r²SCAN+U gives NiMnAl2O6 [R3] a volume of 9.0 Å³/atom.
r2SCAN meta-GGA gives BiAuS2 [R-3m, rhombohedral] a volume of 28.6 Å³/atom.